We ran rev-vdW-DF2//r²SCAN+rVV10 on the reaction Ru(tmm)(CO)3 → Ru(tmm)(CO)2* + CO (Ru(tmm)(CO)3 = tricarbonyl(trimethylenemethane)ruthenium) on GaN(0001) with 3/4 ML OH and 1/4 ML H₂O on the top-layer Ga atoms (1.05 nm² cell) (remark: not checked against measurements; the polar slab has an unscreened field; the slab has a lower form) and found that its reaction energy to the adsorbed products, relative to the separated reactants is 0.97 eV, its energy of the separated products relative to the separated reactants is 1.10 eV and its by-product desorption energy is 0.13 eV.
When the reaction Mo(MeCp)(CO)2(NO) → Mo(MeCp)(CO)(NO)* + CO (Mo(MeCp)(CO)2(NO) = dicarbonyl(methylcyclopentadienyl)(nitrosyl)molybdenum) at a full inhibitor layer of bis(dimethylamino)dimethylsilane (bound by SiMe2(NMe2)2 + H* → SiC4H12N* + C2H7N; 2.1 per nm²) on a-SiO₂ slab with 4.1 surface OH per nm² (1.45 nm² cell) is calculated with optB88-vdW//r²SCAN+rVV10 (remark: not checked against measurements; one patch of a glass that a learned potential made; the slab has a lower form), the reaction energy to the adsorbed products, relative to the separated reactants is 1.25 eV.
When the reaction [C6H5N]H* + Ru(EtCp)2 → [C6H5N]Ru(EtCp)* + EtCpH (Ru(EtCp)2 = bis(ethylcyclopentadienyl)ruthenium) at a full inhibitor layer of aniline (bound by aniline → C6H6N* + H*; 2.7 per nm²) on bare amorphous Al₂O₃ substrate (1.11 nm² cell) is calculated with HSE06-D3(BJ)//r²SCAN+rVV10 (remark: not checked against measurements; one patch of a glass that a learned potential made), the reaction energy to the adsorbed products, relative to the separated reactants is 1.42 eV.
When the reaction CoCp2 → C10H9Co* + H* (by C-H scission; CoCp2 = bis(cyclopentadienyl)cobalt) at a full inhibitor layer of acetylacetone (enol) (bound by Hacac → C5H7O2* + ½ H2; 2.5 per nm²) on clean Ru(0001) surface (1.57 nm² cell) is calculated with optB88-vdW//r²SCAN+rVV10 (remark: not checked against measurements; the inhibitors move aside, over an unknown barrier), the reaction energy to the adsorbed products, relative to the separated reactants is -0.56 eV.
We ran rev-vdW-DF2//r²SCAN+rVV10 on the reaction Ru(EtCp)2 → C14H17Ru* + H* (by C-H scission; Ru(EtCp)2 = bis(ethylcyclopentadienyl)ruthenium) at a full inhibitor layer of butylsilane (bound by SiH3(nBu) → SiC4H11* + ½ H2; 6.1 per nm²), less one molecule per cell, on clean Cu(111) surface (1.48 nm² cell) (remark: not checked against measurements; a product has no bond to the surface, and might desorb) and found that its reaction energy to the adsorbed products, relative to the separated reactants is 1.40 eV.
When the reaction Ru(tmm)(CO)3 → Ru(tmm)(CO)2* + CO (Ru(tmm)(CO)3 = tricarbonyl(trimethylenemethane)ruthenium) at a full inhibitor layer of ethanol (bound by EtOH + OH* → C2H5O* + H2O; 5.7 per nm²), less one molecule per cell, on native oxide of Co metal (wurtzite CoO(0001) model, 5.7 bridging OH groups per nm²) (1.40 nm² cell) is calculated with rev-vdW-DF2//r²SCAN+rVV10 (remark: not checked against measurements; this method nearly closes the oxide's gap), the reaction energy to the adsorbed products, relative to the separated reactants is 2.05 eV and the energy of the separated products relative to the separated reactants is 2.06 eV.
We ran optB88-vdW//r²SCAN+rVV10 on the reaction Ru(tmm)(CO)3 → Ru(tmm)(CO)2* + CO (Ru(tmm)(CO)3 = tricarbonyl(trimethylenemethane)ruthenium) on hydroxylated m-HfO₂(1̄11) (2.3 terminal OH/nm², 2.3 bridging OH/nm²) (1.31 nm² cell) (remark: not checked against measurements) and found that its reaction energy to the adsorbed products, relative to the separated reactants is 0.22 eV, its energy of the separated products relative to the separated reactants is 0.46 eV and its by-product desorption energy is 0.24 eV.
When the reaction MoCl5 → MoCl5* (in which the surface's Si-Ge bond parts) on H-terminated Si₀.₅Ge₀.₅(100)-(2×1) (one H per dimer atom) (1.22 nm² cell) is calculated with optB88-vdW//r²SCAN+rVV10 (remark: not checked against measurements; one random arrangement of the alloy; other bonds change too), the reaction energy to the adsorbed products, relative to the separated reactants is -0.46 eV.
When the reaction MoO2Cl2 → MoO2Cl2* (between the inhibitors) at a full inhibitor layer of butanethiol (bound by BuSH → C4H9S* + ½ H2; 5.9 per nm²), less one molecule per cell, on clean Mo(110) surface (1.54 nm² cell) is calculated with rev-vdW-DF2//r²SCAN+rVV10 (remark: not checked against measurements), the reaction energy to the adsorbed products, relative to the separated reactants is -3.22 eV.
We ran r²SCAN+rVV10 on the reaction F* + Hf(NEtMe)4 → NEtMe* + HfF(NEtMe)3 (Hf(NEtMe)4 = tetrakis(ethylmethylamido)hafnium) on amorphous Si3N4 with 4.3 F and 4.3 NH per nm² (1.16 nm² cell) (remark: not checked against measurements; its edge-sharing tetrahedra may be unusually reactive; one patch of a glass that a learned potential made; the slab has a lower form) and found that its reaction energy to the adsorbed products, relative to the separated reactants is -1.37 eV, its energy of the separated products relative to the separated reactants is -0.44 eV and its by-product desorption energy is 0.93 eV.
When the reaction InMe3 → InMe2* + Me* (InMe3 = trimethylindium) at a full inhibitor layer of butanethiol (bound by BuSH → C4H9S* + ½ H2; 5.6 per nm²), less one molecule per cell, on bare TiN(100) (1.78 nm² cell) is calculated with r²SCAN+rVV10 (remark: not checked against measurements; other bonds change too; the inhibitors move aside, over an unknown barrier; the reference layer relaxed to a lower form), the reaction energy to the adsorbed products, relative to the separated reactants is -0.06 eV.
When the reaction [C2H3O2]* + Ta(NMe2)5 → NMe2* + [C2H3O2]Ta(NMe2)4* (Ta(NMe2)5 = pentakis(dimethylamido)tantalum) at a full inhibitor layer of acetic acid (bound by AcOH → C2H3O2* + ½ H2; 5.2 per nm²), less one molecule per cell, on bare TaN(100) (cubic, distorted) (1.54 nm² cell) is calculated with r²SCAN+rVV10 (remark: not checked against measurements; other bonds change too; the ideal slab's distortion is peculiar to this cell), the reaction energy to the adsorbed products, relative to the separated reactants is -0.13 eV.
We ran r²SCAN+rVV10 on the reaction O-[C5H13O2Si]* + MoCl5 → O-MoCl4* + [C5H13O2Si]Cl* at a full inhibitor layer of trimethoxy(propyl)silane (bound by Si(nPr)(OMe)3 + H* → SiC5H13O2* + CH4O; 2.3 per nm²), less one molecule per cell, on monoclinic ZrO₂(1̄11), hydroxylated (4.5 bridging OH per nm²) (1.33 nm² cell) (remark: not checked against measurements; other bonds change too) and found that its reaction energy to the adsorbed products, relative to the separated reactants is -2.53 eV.
We ran rev-vdW-DF2//r²SCAN+rVV10 on the reaction CoCp(CO)2 → Co(C5H5)(CO)* + CO* (CoCp(CO)2 = dicarbonyl(cyclopentadienyl)cobalt) at a full inhibitor layer of aniline (bound by aniline → C6H6N* + ½ H2; 2.0 per nm²) on bare Co(0001) (1.47 nm² cell) (remark: not checked against measurements; the inhibitors move aside, over an unknown barrier) and found that its reaction energy to the adsorbed products, relative to the separated reactants is -2.37 eV.
When the reaction Ru(PhEt)(Et-chd) → Ru(PhEt)* + Et-chd (with further changes of bonds; Ru(PhEt)(Et-chd) = (1-ethyl-1,4-cyclohexadiene)(ethylbenzene)ruthenium) on 4H-SiC(0001) with 1 ML of OH (one atop each surface Si) (0.98 nm² cell) is calculated with r²SCAN+rVV10 (remark: not checked against measurements; on the hexagonally stacked one of this polytype's two terraces), the annealed-surface reaction energy, separated reactants to separated products is 1.50 eV.
When the reaction AlMe3 → AlMe2* + Me* (AlMe3 = trimethylaluminium) at a full inhibitor layer of butanethiol (bound by BuSH → C4H9S* + ½ H2; 6.1 per nm²) on clean W(110) surface (1.48 nm² cell) is calculated with rev-vdW-DF2//r²SCAN+rVV10 (remark: not checked against measurements; the inhibitors move aside, over an unknown barrier), the reaction energy to the adsorbed products, relative to the separated reactants is 2.09 eV.